First-principles data

We ran DFT-PBEsol on La3Li3Bi3Sb (space group Cc) and found that its E_mix (ref. La3Li3Bi4 and La3Li3Sb4, both I-43d) is 1.611 meV atom⁻¹.
When La6Li6BiSb7 (space group R3) is calculated with DFT-PBEsol, the E_mix (ref. La3Li3Bi4 and La3Li3Sb4, both I-43d) is 0.847 meV atom⁻¹.